Simulation summary

| formula | symmetry | case | functional | result | measured |
|---|---|---|---|---|---|
| ordered Hf$_{0.5}$Zr$_{0.5}$C | #166 | - | PBEsol | lattice parameter along the a axis 3.280 Å; length of lattice vector c 32.14 Å; volumetric mass density 9.774 g/cm3; avg. NN distance r$_{NN}$ 2.316 Å; separation of the closest pair of atoms 2.309 Å | - |
| GeSi$_{2}$N$_{4}$ | #11 | Sb$_{Ge}$ center, on 1 of 4 sublattice sites | PBEsol | lattice parameter along the a axis 7.955 Å; cell parameter along the b axis 2.990 Å; length of lattice vector c 7.917 Å; avg. dopant–NN distance (4 neighbors) 2.023 Å | - |
| L12 lanthanum tristannide | - | Y$_{La}$ center, on 1 of 8 sublattice sites | r2SCAN | lattice parameter along the a axis 4.789 Å; avg. dopant–NN distance (12 neighbors) 3.336 Å; change in average atomic volume -0.784 % | - |
| CsI$_{3}$ (cesium triiodide) | #62 | Te$_{I}$ center (4-fold site), on 1 of 24 sublattice sites | PBEsol | lattice parameter along the a axis 10.68 Å; cell parameter along the b axis 6.803 Å; length of lattice vector c 10.21 Å; change in average atomic volume 0.356 % | - |
| boron subarsenide (B$_{6}$As) | - | - | PBE | lattice parameter along the a axis 6.154 Å; length of lattice vector c 11.91 Å | a = 6.142, c = 11.892 Å (hexagonal) |
| W4Ni3 | Fmm2 | Mn substituting for W (site 4 of 4), 6.25% Mn | PBE | lattice parameter along the a axis 3.399 Å; cell parameter along the b axis 4.101 Å; length of lattice vector c 27.78 Å; avg. dopant–NN distance (12 neighbors) 2.744 Å; change in average atomic volume -1.039 % | - |
| ordered Si$_{0.5}$Sn$_{0.5}$ | #166 | Al$_{Sn}$ center, doped with 7.14% aluminum | PBEsol | lattice parameter along the a axis 4.133 Å; length of lattice vector c 21.28 Å; avg. dopant–NN distance (4 neighbors) 2.551 Å; change in average atomic volume -1.690 % | - |
| NbSiC2 | P3m1 | - | PBEsol | lattice parameter along the a axis 3.207 Å; length of lattice vector c 16.36 Å | - |